Calculated properties

We ran EAM (force field) on tetragonal Cu5Al4 (No. 139) and found that its K0 is 168 GPa.
When hexagonal HfSiC2 (No. 186) is calculated with PET-OMAD-S (machine-learned potential), the K0 is 168 GPa.
We ran r²SCAN on Mg5RhCu (P4/mmm) (on the lattice of Mg5RhAg) and found that its K0 is 51 GPa.
When hexagonal Zr6SiSb2 (No. 189) is calculated with GGA-PBEsol, the K0 is 126 GPa.
When AcFeO6I (P312) is calculated with SevenNet-0 (machine-learned potential), the K0 is 105 GPa.
We ran MACE-MPA-0 (machine-learned potential) on monoclinic AgHfNbC (No. 10) and found that its K0 is 119 GPa.
When monoclinic CoCu2Sn4 (No. 12) is calculated with r²SCAN, the K0 is 95 GPa.
When orthorhombic NbMoIr2Co4 (No. 38) is calculated with GGA-PBEsol, the K0 is 299 GPa.
We ran GGA-PBEsol on monoclinic La3AgO6 (No. 10) and found that its K0 is 122 GPa.
When orthorhombic Y3Cu4Ge4 (No. 71) is calculated with r²SCAN, the K0 is 106 GPa.
We ran MACE-MPA-0 (machine-learned potential) on tetragonal Cd2SeO (No. 115) and found that its K0 is 57 GPa.
When rhombohedral FrCrTe2 (No. 166) is calculated with HSE, the K0 is 33 GPa.